crystal & symmetry & theory & result \\
\hline
pyrochlore Tl$_2$Ge$_2$O$_7$ & - & DFT-r2SCAN & bulk modulus 208 GPa \\
Ga$_3$Cu$_3$Si$_5$P$_8$S$_4$ & I$\bar{4}$, No. 82 & a calculation of effective masses (r2SCAN on HSE06's structure, without spin-orbit coupling) & mean hole effective mass m$_h$* 0.73 m0; effective hole mass m$_h$* along the direction of smallest mass 0.65 m0; effective hole mass m$_h$* along the direction of largest mass 1.00 m0; density of states effective mass of holes m$_{dh}$ 1.67 m0; vertical energy spacing from the valence band edge to the next band below 0.00 eV; smallest separation ΔE$_{min}$ to the next band for near-edge hole states 0.00 eV \\